Calculated properties

DFT (r2SCAN) predicts that tetragonal La₂MgCu intermetallic (P4/mmm) has a volume of 28 Å³/atom.
r2SCAN+rVV10 gives monoclinic RbBeInCl₄ (rubidium beryllium indium chloride) (P2₁/m) a field gradient Vzz (Rb) of -2.56 ×10²¹ V/m², a field gradient's asymmetry (Rb) of 0.24, a quadrupole coupling size (Rb) of 8.27 MHz, a highest NQR line (Rb) of 4.18 MHz, a field gradient Vzz (Be) of -0.048 ×10²¹ V/m² and a field gradient's asymmetry (Be) of 0.56.
DFT (r2SCAN) predicts that Cr6CN3 (R3) has a states at the Fermi level per eV per atom of its element (Cr 3d) of 0.62, a states at the Fermi level per eV per atom of its element (C 2p) of 0.089 and a states at the Fermi level per eV per atom of its element (N 2p) of 0.080.
r2SCAN+rVV10 gives trigonal TaBS (P3̄m1) an interband ε2 (0.5 eV) of 27, an interband ε2 (0.75 eV) of 29, an interband ε2 (1 eV) of 22, an interband ε2 (1.25 eV) of 13, an interband ε2 (1.5 eV) of 6.6 and an interband ε2 (2 eV) of 8.1.
DFT (r2SCAN) gives cubic ScHfCoRu intermetallic (F4̄3m) a mean Bader basin volume (Sc) of 10.0 Å³, a mean Bader basin volume (Hf) of 14.0 Å³, a mean Bader basin volume (Co) of 17.2 Å³ and a mean Bader basin volume (Ru) of 23.3 Å³.
r2SCAN+U predicts that hexagonal Zn₂Co₃O₈ (zinc cobalt oxide) (P6₃mc) has a field gradient Vzz (Co) of -12.5 ×10²¹ V/m², a field gradient's asymmetry (Co) of 0.03, a quadrupole coupling size (Co) of 127 MHz and a highest NQR line (Co) of 27.3 MHz.
DFT (r2SCAN) gives Ta2VB2 (P4/mbm) a mean interband ε2 from 800 to 2500 nm of 35.
DFT (r2SCAN) predicts that tetragonal U₂SbN₂ (I4/mmm) has a colour CIELAB (L*) of 72, a colour CIELAB (a*) of -3, a colour CIELAB (b*) of 0.00 and a colour CIELAB (C*) of 3.